orthorhombic ZnMg$_2$CaF$_8$ in #65, electrons in the conduction band | HSE06 + SOC | Seebeck coefficient S at T = 900 K and doping concentration 1e+18 cm⁻³: -559 μV K⁻¹ | Seebeck coefficient S at T = 900 K and doping concentration 1e+19 cm⁻³: -362 μV K⁻¹ | Seebeck coefficient S at T = 900 K and doping concentration 1e+20 cm⁻³: -176 μV K⁻¹
monoclinic InCd$_2$AgS$_4$ in #8 | r2SCAN+rVV10 | r.m.s. amplitude of vibration of silver parallel to the a axis at 298 K: 0.215 Å | RMS atomic displacement (Ag, b axis, 298 K): 0.213 Å | rms thermal displacement of Ag atoms parallel to c at 298 K: 0.216 Å | r.m.s. amplitude of vibration of cadmium parallel to the a axis at 298 K: 0.162 Å | RMS atomic displacement (Cd, b axis, 298 K): 0.146 Å | rms thermal displacement of Cd atoms parallel to c at 298 K: 0.158 Å